{"formula": "Nb₃GaC", "sg": "Cmcm, no. 63", "xc": "hybrid DFT (HSE06)", "electronic DOS in a window of about ±0.4 eV centered on the Fermi energy [states/eV per atom]": 0.347}
{"formula": "L12 TiPt3", "sg": "Pm-3m", "case": "Na substituting for Pt, 1 in 24", "xc": "DFT-PBEsol", "electronic DOS in a window of about ±0.4 eV centered on the Fermi energy [states/eV per atom]": 0.818}
{"formula": "NiCu2Si", "sg": "I-4m2", "case": "neutral Cu-on-Ni antisite, 32-atom cell", "xc": "DFT (LDA)", "electronic DOS in a window of about ±0.4 eV centered on the Fermi energy [states/eV per atom]": 0.398}
{"formula": "LaUW2B8", "sg": "Amm2", "xc": "DFT-PBEsol", "electronic DOS in a window of about ±0.4 eV centered on the Fermi energy [states/eV per atom]": 0.582, "electron spin polarization in an energy window around E_F [%]": 12.84, "largest local magnetic moment (spin contribution) [μ_B]": 0.366, "alloy formation enthalpy from the Cmmm parent compounds UWB₄ and LaWB₄ [meV atom⁻¹]": 20.32}
{"formula": "In₇Al", "sg": "Fm3̄m, no. 225", "xc": "hybrid DFT (HSE06)", "remark": "doubtful", "electronic DOS in a window of about ±0.4 eV centered on the Fermi energy [states/eV per atom]": 0.528}
{"formula": "CuSnSb", "sg": "P3m1, no. 156", "case": "neutral missing Sb atom (v_Sb), 27-atom supercell", "xc": "optB88-vdW", "electronic DOS in a window of about ±0.4 eV centered on the Fermi energy [states/eV per atom]": 0.411}
{"formula": "ZrTa₅Mo₆", "sg": "C2/m, no. 12", "case": "neutral missing Ta atom (v_Ta) (site 3 of 3), 24-atom supercell", "xc": "optB88-vdW", "electronic DOS in a window of about ±0.4 eV centered on the Fermi energy [states/eV per atom]": 0.997}
{"formula": "L12 Ni₃Sn", "case": "Ti dopant on a Ni site (Ti_Ni), 1 in every 24 substituted", "xc": "DFT-PBEsol", "electronic DOS in a window of about ±0.4 eV centered on the Fermi energy [states/eV per atom]": 0.664}
{"formula": "Y₈SbAs₃Te₄", "sg": "R3̄m, no. 166", "case": "neutral Sb on the Y site (Sb_Y) (next to 3 As and 3 Te), 32-atom supercell", "xc": "r²SCAN+SOC", "electronic DOS in a window of about ±0.4 eV centered on the Fermi energy [states/eV per atom]": 0.356}
{"formula": "HfTi₂Ir₂PdZnIn₂", "sg": "Amm2, no. 38", "xc": "DFT-PBEsol", "electronic DOS in a window of about ±0.4 eV centered on the Fermi energy [states/eV per atom]": 0.542, "alloy formation enthalpy from the Amm2 parent compounds Ti₃Ir₂PdZnIn₂ and Hf₃Ir₂PdZnIn₂ [meV atom⁻¹]": 11.48}
{"formula": "Ta₃B₄", "sg": "Immm, no. 71", "case": "In dopant on a Ta site (In_Ta) (7-fold site), 6.67% In doping", "xc": "DFT (r2SCAN)", "electronic DOS in a window of about ±0.4 eV centered on the Fermi energy [states/eV per atom]": 0.236}
{"formula": "RuRhAl₁₂", "sg": "Amm2, no. 38", "xc": "HSE03", "electronic DOS in a window of about ±0.4 eV centered on the Fermi energy [states/eV per atom]": 0.272}